Computed values

In (0001) in P63/mmc, 8.1 Å thick film by WC (remark: doubtful: it includes the strain energy of another functional's geometry) -> surface energy 0.39 J/m^2; vs observed: In (I4/mmm): mean surface energy 0.63 J/m² (generally measured just below the melting point)
Li2Ga in Cmcm, (010) surface, 18.7 Å film by PET-OMAD-S (machine-learned potential) -> surface energy 1.21 J/m^2
AuCuSn2 in P-3m1, (10-10) surface, 7.3 Å film by PBE+D3 (remark: doubtful: it includes the strain energy of another functional's geometry) -> surface energy 1.07 J/m^2
Sr4As2O in I4/mmm, (100) surface, 9.7 Å film by PBE+D4 (remark: doubtful: it includes the strain energy of another functional's geometry) -> surface energy 0.73 J/m^2
ordered Ta0.5Nb1.5Mo (11-20) in P-3m1, 6.8 Å thick film by PBE (remark: doubtful: it includes the strain energy of another functional's geometry) -> surface energy 2.41 J/m^2
ZrWC2 (11-20) in P-6m2, 7.6 Å thick film by WC (remark: doubtful: it includes the strain energy of another functional's geometry) -> surface energy 2.82 J/m^2
Zn3S2Se (010) in Imm2, 17.3 Å thick film by PBEsol+D3(BJ) (remark: doubtful: it includes the strain energy of another functional's geometry) -> surface energy 0.79 J/m^2
hcp Ru (0001) in P63/mmc, 4.3 Å thick film by EAM (force field) -> surface energy 3.03 J/m^2
ZrGe2 in Cmcm, (010) surface, 14.9 Å film by PET-OMat-S (machine-learned potential) -> surface energy 1.18 J/m^2
beta-Ga2O3 in C2/m, (100) surface, 11.9 Å film by SevenNet-l3i5 (machine-learned potential) -> surface energy 0.44 J/m^2
FeB-type ZrSi (001), 5.3 Å thick film by SevenNet-0 (machine-learned potential) -> surface energy 2.04 J/m^2
fergusonite YNbO4 (010) in C2/c, 16.4 Å thick film by MACE-MPA-0 (machine-learned potential) -> surface energy 0.99 J/m^2